First-principles data

Q: What does PBEsol ΔSCF on r2SCAN+rVV10 geometries give for a surface Ti atom (bonded to 3 N, and to O of the adsorbate; 0.7 Å above the adsorbate-free surface's top heavy atom) beside adsorbed atomic O on (111)-oriented TiN with one NH on every N site of the next growth layer (adsorbate coverage of 1.08 per nm²) (remark: its lab check passed, but had no case like this; an idealized termination; its calibration, in a metal, may not carry over; a bond of the surface opens)?
A: The Ti 2p3/2 core-level binding energy relative to EF (calibrated against one experimental peak) is 454.97 eV.

Q: What does PBEsol ΔSCF on r2SCAN+rVV10 geometries give for a surface Ti atom (bonded to 4 O, and to O of the adsorbate; 1.6 Å below the adsorbate-free surface's top heavy atom) beside intact adsorbed butanal on hydroxylated (001) surface of anatase TiO₂ with 4.7 terminal OH groups per nm² (adsorbate coverage of 0.78 per nm²) (remark: the real surface's full reconstruction is left out; its calibration, in a metal, may not carry over; at best metastable, as a reacted form is lower; a bond of the surface opens; less sure for a transition metal in a compound)?
A: The Ti 2p3/2 core ionization energy (relative to the vacuum level of the surface with no adsorbate, calibrated using one experimental peak) is 462.72 eV.

Task: estimate the LAK ΔSCF on r2SCAN geometries result for a Ti atom (bonded to 3 O at 2.17 to 2.39 Å, 2 Al at 2.59 to 3.01 Å and 1 Ti at 3.33 Å; 3.2 Å from the defect's centre; 1.0 Å outside the electrode's outer plane) at F on C's site (2.1 Å into the electrode from the electrode's outer plane) in a stack of Ti₃AlC(001)/m-HfO₂(001)/Ti₃AlC(001) stack (remark: atoms' shifts narrowly missed their lab check; one small model of the interface; includes a wider rearrangement of the stack; the stack's own moments are left out).
Answer: Fermi-level-referenced Ti 2p3/2 binding energy (calibrated with one measured line) 454.44 eV and Ti 2p core-electron binding energy (CEBE) minus its mean inside the electrode without the defect 0.33 eV

Q: What does PBEsol ΔSCF on r2SCAN+rVV10 geometries give for a surface Ti atom (bonded to 8 Si, and to N of the adsorbate; 0.2 Å above the adsorbate-free surface's top heavy atom) beside intact adsorbed Zr(NMe2)4 on clean C54-TiSi₂(001) slab (adsorbate coverage of 0.64 per nm²) (remark: its lab check passed, but had no case like this; the thin slab distorts; the surface is metastable, as it has a lower form; its calibration, in a metal, may not carry over; a bond of the surface opens)?
A: The Ti 2p3/2 core-level binding energy relative to EF (calibrated against one experimental peak) is 454.00 eV.